Q: What does r²SCAN+U+rVV10 give for Tl5MnCl8 (Cmmm)?
A: The m*_h,a is 0.52 mₑ, the m_h* along c is 0.60 mₑ and the hole effective mass along b is 6.3 mₑ.

Q: What does r²SCAN+U give for Fe1 Ge2 Li1 O6 (C2/c)?
A: The electron effective mass is 22.00 mₑ.

Q: What does r2SCAN meta-GGA give for Ir1 Li1 O6 Y2 (P2_1/c)?
A: The 4d orbital population per Y atom (occupied states) is 1.2, the VBM-referenced center of mass of the occupied Y 4d partial DOS is -4.08 eV, the 5d orbital population per Ir atom (occupied states) is 6.4, the VBM-referenced center of mass of the occupied Ir 5d partial DOS is -4.60 eV, the 2p orbital population per O atom (occupied states) is 4.9 and the VBM-referenced center of mass of the occupied O 2p partial DOS is -3.56 eV.

Q: What does r2SCAN meta-GGA give for Ni2 Pt1 Si1 (P4/mmm)?
A: The absorptive part of the interband relative permittivity at 3 eV is 12 and the absorptive part of the interband relative permittivity at 5 eV is 7.5.

Q: What does r²SCAN+rVV10 give for Cs2 S2 Zn1 (Ibam)?
A: The d_NN(Zn–S) is 2.38 Å and the d_NN(Cs–S) is 3.47 Å.

Q: What does r²SCAN+rVV10 give for BaPtBiAs (Cmcm)?
A: The Fermi-level density of states is 0.32 per eV per atom.

Q: What does r2SCAN meta-GGA give for In1 Sc6 Zn1 (P4/mmm)?
A: The mean Sc Bader volume is 16.2 Å3, the mean Zn Bader volume is 34.2 Å3 and the mean In Bader volume is 39.9 Å3.

Q: What does r²SCAN+rVV10 give for As4 Au2 Sr3 (C2/m)?
A: The cell volume per atom is 25.0 Å^3/atom.

Task: estimate the r2SCAN meta-GGA result for Cs2 Ni1 O12 Pu3 (R-3m).
Answer: magnetization 0.23 T

Task: estimate the r2SCAN meta-GGA result for Ba1 In2 Ir1 Pd1 (P4/nmm).
Answer: ρλ along the worst axis 29.5 ×10⁻¹⁶ Ω m²

Q: What does r²SCAN+rVV10 give for Bi2 Ti1 Y6 (P-62m)?
A: The magnetic moment is 0.05 μ_B/atom.

Q: What does r2SCAN meta-GGA give for BaTaSbO6 (P-31c)?
A: The abs(C_Q) for Ta is 515 MHz, the Ta NQR frequency ν_NQR (highest line) is 110 MHz, the electric field gradient V_zz at Sb is 0.113 ×10²¹ V/m², the Sb quadrupolar asymmetry parameter η_Q is 0.00, the abs(C_Q) for Sb is 1.48 MHz and the Sb NQR frequency ν_NQR (highest line) is 0.444 MHz.

Q: What does r²SCAN+U give for Co1 F6 Ru1 (R-3)?
A: The largest magnetic moment from the spin density integrated over an atomic sphere is 2.62 μ_B.

Task: estimate the r²SCAN+rVV10 result for C14H20O2 (P-1).
Answer: m*_h,a 1.0 mₑ and m_h at 10° to [001] 13 mₑ

Q: What does r2SCAN meta-GGA give for La4 Mn1 Zn1 (C2/m)?
A: The mean La Bader volume is 30.7 Å3, the mean Mn Bader volume is 27.7 Å3 and the mean Zn Bader volume is 31.1 Å3.

Task: estimate the r2SCAN meta-GGA result for Al6 Au1 Ca1 (P4/mmm).
Answer: ρλ along the worst axis 33.5 ×10⁻¹⁶ Ω m²

Q: What does r2SCAN meta-GGA give for the Mössbauer signal from 119Sn nuclei in In2 Mo1 O8 Sn1 (Cmmm)?
A: The Sn IS vs. CaSnO3 or SnO2 is 0.22 mm/s, the Sn quadrupole splitting is 1.73 mm/s, the electric field gradient V_zz at Sn is -20.3 ×10²¹ V/m² and the Sn quadrupolar asymmetry parameter η_Q is 0.40.

Task: estimate the r2SCAN meta-GGA result for Co1 Ge1 Mn2 (Imm2).
Answer: Fermi-level density of states 0.56 per eV per atom

Q: What does r²SCAN+U shifted to the HSE06 gap give for Ce1 K1 Mo2 O8 (P-3m1)?
A: The n_∞ is 1.76, the electronic dielectric constant is 3.10, the refractive index at 589 nm is 1.79, the birefringence Δn at long wavelengths is 0.050, the birefringence Δn at 589 nm is 0.052 and the Abbe number (ν_d) is 34.

Task: estimate the r2SCAN meta-GGA result for Ir1 Rh1 Sc1 Y1 (F-43m).
Answer: optical reflectivity R at 450 nm 30 %, optical reflectivity R at 550 nm 50 %, optical reflectivity R at 633 nm 64 % and optical reflectivity R at 650 nm 65 %

Q: What does r²SCAN+U+rVV10 give for Br5 In2 V1 (Fmm2)?
A: The abs(C_Q) for V is 12.7 MHz and the V NQR frequency ν_NQR (highest line) is 2.59 MHz.

Q: What does r2SCAN meta-GGA give for Ag2SnF7 (C2/c)?
A: The cell volume per atom is 13.5 Å^3/atom.

Task: estimate the r2SCAN meta-GGA result for SrRhAtO6 (P312).
Answer: electric field gradient V_zz at Sr -5.25 ×10²¹ V/m², Sr quadrupolar asymmetry parameter η_Q 0.00, abs(C_Q) for Sr 38.8 MHz, Sr NQR frequency ν_NQR (highest line) 6.46 MHz, electric field gradient V_zz at Rh 0.97 ×10²¹ V/m² and Rh quadrupolar asymmetry parameter η_Q 0.00

Q: What does r2SCAN meta-GGA give for As1 Pd1 Rh1 (F-43m)?
A: The absorptive part of the interband relative permittivity at 0.5 eV is 25, the absorptive part of the interband relative permittivity at 0.75 eV is 21, the absorptive part of the interband relative permittivity at 1 eV is 27, the absorptive part of the interband relative permittivity at 1.25 eV is 23, the absorptive part of the interband relative permittivity at 1.5 eV is 21 and the absorptive part of the interband relative permittivity at 2 eV is 13.